trigonal Er6C3Te2 (P-3m1) was studied in r²SCAN, where its phonon-limited resistivity at 300 K along the most conductive direction (r2SCAN) equals 69.68 μΩ·cm, its resistivity anisotropy ρ_max/ρ_min (r2SCAN) equals 6.74, its Ziman resistivity ρe-ph at T = 77 K (r²SCAN) equals 14.50 μΩ·cm, its phonon-limited temperature coefficient of resistivity α (r2SCAN, 300 K) equals 0.386 % per K, its Drude relaxation time at 300 K equals 16.2 fs and its plasma energy ħω_p (r2SCAN) equals 1.76 eV.